| formula | symmetry | system | functional | theoretical widest band gap in the vicinity of the Fermi level [eV] | theoretical E_LUMO − E_HOMO [eV] |
|---|---|---|---|---|---|
| Ba2HfZrO6 | Fm-3m | neutral Zr-on-Hf antisite, 40-atom cell | HSE06@PBE | 5.173 | 5.173 |